Simulation summary

## β-Ga2O3 (C2/m), Hf on Ga's site next to Zn on Ga's site, charge +1, spin 1/2, on the Ga site with 4 O at a mean 1.84 Å and the Ga site with 6 O at a mean 2.00 Å, about C1 symmetry, nucleus: Ga with 6 O at 1.92 to 2.06 Å, 2.02 Å from the atom with the most spin
HSE06 results
remark: the sign means little, as η is near 1
⁶⁹Ga quadrupolar coupling constant CQ: 10.1 MHz
nuclear quadrupole coupling asymmetry η: 0.98

## wurtzite gallium mononitride, manganese dopant on a gallium site next to a boron dopant on a gallium site, charge +2, spin 1, about Cs symmetry, nucleus: Ga with 4 N at 1.93 to 2.01 Å, 3.18 Å from the atom with the most spin, mean of 2 alike
DD-PBE0 on HSE06 geometries results
⁶⁹Ga quadrupolar coupling constant CQ: 19.7 MHz
integrated spin magnetization in the atom's Voronoi volume: 0.009 electrons